Simulation summary

At the r2SCAN level, WSi (#198) shows an average volume per atom of 14.4 A^3/atom.

At the GFN1-xTB (tight binding) level, In6PAs5 (#21) (+3% biaxial strain in the (100) plane) shows an average volume per atom of 28.2 A^3/atom.

At the LDA level, YGaN2 (#156) shows an average volume per atom of 14.3 A^3/atom.

According to PBEsol+D3(BJ), Ga5P2As2Sb (#5) has an average volume per atom of 22.4 A^3/atom.

According to r2SCAN, Sn2Ge3SSe4 (#160) (-1.2% biaxial strain in the (10-10) plane) has an average volume per atom of 24.5 A^3/atom.

At the MACE-MPA-0 (machine-learned potential) level, HfMo2CrN4 (#156) shows an average volume per atom of 10.2 A^3/atom.

According to SevenNet-l3i5 (machine-learned potential), Ti4Mo3 (#12) has an average volume per atom of 16.0 A^3/atom.

At the PET-MAD-S 1.6 (machine-learned potential) level, CuPo (#216) shows an average volume per atom of 27.4 A^3/atom.

According to PBEsol, famatinite-type In3GaAs4 (#121) (-3% uniaxial strain along [001]) has an average volume per atom of 26.5 A^3/atom.

At the r²SCAN+D3(BJ) level, ZrSnS2Te2 (P-3m1) shows an average volume per atom of 26.4 A^3/atom.

According to OFR2, MgPd5Al4 (P4/mmm) has an average volume per atom of 14.4 A^3/atom.

According to EAM (force field), Co2PdFe9 (#123) has an average volume per atom of 11.8 A^3/atom.

At the PBEsol level, Nb2SN (#194) shows an average volume per atom of 13.2 A^3/atom.

According to PBEsol, NbAu5 (Cmmm) has an average volume per atom of 17.1 A^3/atom.

According to PBEsol, Nb3Al2Mo4 (#164) has an average volume per atom of 16.0 A^3/atom.

At the HSE06 level, V2Ta4C3N3 (#156) shows an average volume per atom of 10.3 A^3/atom.